Crystal, Space group, Method, Calculated Eg^dir [eV], Calculated fundamental gap including spin–orbit effects [eV], Calculated minimum vertical band gap in the presence of SOC [eV]
Ra2B2O5, "P-1, No. 2", hybrid DFT (HSE06), 5.33, 5.06, 5.31